According to r2SCAN+rVV10, the etch step (*O)TiF3 + HF(g) + H2O(g) → *OH + H2O(g) + TiF4(g) (HF breaking the last Ti-O back bond, with H2O as the proton's relay; once the site has reacted with 2 HF; Ti in place of the reacting Si atom; the site also has a dative bond to *OH) on α-cristobalite SiO$_2$(101) surface with 4.9 single silanols/nm² (simulation cell of 1.63 nm²) (remark: this method missed its lab check on barriers; a higher saddle may lie on the way; the saddle covers only a later part of the step) has a barrier height ΔE‡ above the adsorbed pre-reaction complex of 0.66 eV.
At the r2SCAN+rVV10 level, the reaction SiH4(g) + NH2* → NH(SiH3)* + H2(g) (exchange with a surface group; the two bonds swap partners) at a surface Al atom on otherwise clean AlN(10$\bar{1}$0) surface (H on an adjacent N, 1.23 nm² surface cell) (remark: not checked against measurements; other bonds change too) shows a ΔE‡ (from the adsorbed state) of 1.60 eV, a transition-state energy relative to the separated reactants of 0.92 eV and a reverse barrier from the adsorbed products of 2.09 eV.
At the rev-vdW-DF2//r2SCAN+rVV10 level, the ligand transfer F* + TiCl4 → Cl* + TiFCl3, which hands Cl to a top Al atom (originally bonded to 3 O and 3 F; already with 2 Cl in place of as many F) on fluorinated (0001)-oriented alpha-phase Al$_2$O$_3$, fluorine areal density 15.3×10¹⁴ cm⁻² (surface area of 1.37 nm² per cell) (remark: r2SCAN+rVV10 missed its lab check on barriers; a higher saddle may lie on the way; a lower path may exist; a surface atom is also pulled from its site; the saddle may be that of another motion) shows a barrier height measured from the adsorbed state of 1.74 eV, a transition-state energy relative to the separated reactants of 1.43 eV and a reverse barrier from the adsorbed products of 0.80 eV.
At the HSE06-D3(BJ)//r2SCAN+rVV10 level, the reaction Cl* + H* → HCl(g) (recombinative desorption) at the two atoms of the upper terrace's last dimer (Si-Cl and Ge-H) on otherwise H-terminated Si(001)-(2×1) with rebonded SB steps (A = 4.73 nm² per surface cell) (remark: r2SCAN+rVV10 missed its lab check on barriers; no saddle was found) shows a forward reaction barrier, E$_a$,fwd of 2.61 eV.
According to HSE06-D3(BJ)//r2SCAN+rVV10, the reaction Ge2H6(g) + Cl* → GeH3* + GeH3Cl(g) (exchange with a surface group; the two bonds swap partners) at a surface Sn atom next to Ge on Cl/Ge(001)-(2×1) (A = 2.56 nm² per surface cell) (remark: not checked against measurements; other bonds change too) has a ΔE‡ (from the adsorbed state) of 1.71 eV, a transition-state energy relative to the separated reactants of 1.29 eV, a reverse barrier from the adsorbed products of 1.92 eV and an overall energy barrier including desorption (largest rise from any state to a later one) of 1.71 eV.
According to HSE06-D3(BJ)//r2SCAN+rVV10, the reaction Br* + H* → HBr(g) (recombinative desorption) at the two atoms of the upper terrace's last dimer (Si-Br and Si-H) on otherwise H-terminated Si(001)-(2×1) with rebonded SB steps (A = 4.73 nm² per surface cell) (remark: r2SCAN+rVV10 missed its lab check on barriers; a structure isn't fully relaxed; no saddle was found) has a forward reaction barrier, E$_a$,fwd of 3.01 eV.
According to ωB97M-V//r2SCAN+rVV10, the ligand transfer F* + SiF2Cl2 → Cl* + SiF3Cl, which hands Cl to a top Zn atom (originally bonded to 4 F and 1 O) on fluorine-passivated wurtzite ZnO(10$\bar{1}$0) with 11.9 fluorine atoms per nm² (surface area of 1.34 nm² per cell) (remark: r2SCAN+rVV10 missed its lab check on barriers; the surface is metastable, as it has a lower form) has a barrier height measured from the adsorbed state of 0.42 eV, a transition-state energy relative to the separated reactants of -0.05 eV, a reverse barrier from the adsorbed products of 1.45 eV and an overall barrier including desorption (largest rise from any state to a later one) of 0.42 eV.
At the rev-vdW-DF2//r2SCAN+rVV10 level, the reaction H* + H* → H2(g) (recombinative desorption) at two bonded surface atoms (Ga-H and N-H) on otherwise clean GaN(10-10), strained by −1.5% in its plane (1.28 nm² cell) (remark: r2SCAN+rVV10 missed its lab check on barriers) shows a forward reaction barrier, E$_a$,fwd of 2.44 eV and a reverse barrier from the adsorbed products of 0.78 eV.
According to HSE06-D3(BJ)//r2SCAN+rVV10, the etch step (*N)2(*NH)SiBr + HF(g) + H2O(g) → (*N)2(*NH)SiF + HBr(g) + H2O(g) (HF replacing Br, with H2O as the proton's relay) on (0001)-oriented β-Si$_3$N$_4$ covered by NH$_2$ and NH species at respective areal densities of 6.0 and 6.0 per nm² (simulation cell of 1.50 nm²) (remark: r2SCAN+rVV10 missed its lab check on barriers; a higher saddle may lie on the way; a proton is already shared or passed in the adsorbed state; the saddle covers only part of the step) has a barrier height ΔE‡ above the adsorbed pre-reaction complex of 1.83 eV.
At the rev-vdW-DF2//r2SCAN+rVV10 level, the reaction PH2C(CH3)3(g) → PHC(CH3)3* + H* (dissociative adsorption) at neighbouring atoms of two dimers in one row (bare Ge and bare Ge) on clean Ge(001)-2×1 (2.56 nm² cell) (remark: r2SCAN+rVV10 missed its lab check on barriers) shows a ΔE‡ (from the adsorbed state) of 0.82 eV, a transition-state energy relative to the separated reactants of -0.42 eV and a reverse activation energy of 0.67 eV.
According to RPBE//r2SCAN+rVV10, the reaction N2H4(g) → NH2* + NH2* (dissociative adsorption; NH2 goes to the N atom and NH2 to the In atom) at two top atoms that face each other across a trough (bare In and bare N) on clean InN(10-10) (1.61 nm² cell) (remark: r2SCAN+rVV10 missed its lab check on barriers; a barrierless path may exist) has a ΔE‡ (from the adsorbed state) of 1.79 eV, a transition-state energy relative to the separated reactants of 0.76 eV and a reverse activation energy of 1.96 eV.
According to RPBE//r2SCAN+rVV10, the reaction OH* + EtOH → OEt* + H2O (surface group's replacement) on hydroxylated rutile SnO$_2$(110) (4.7 terminal OH nm⁻², 4.7 bridging OH nm⁻²) (A = 1.29 nm² per surface cell) (remark: not checked against measurements; a lower path may exist; sensitive to the slab's thickness) has a ΔE‡ (from the adsorbed state) of 0.89 eV, a transition-state energy relative to the separated reactants of 0.77 eV and a reverse barrier from the adsorbed products of 0.43 eV.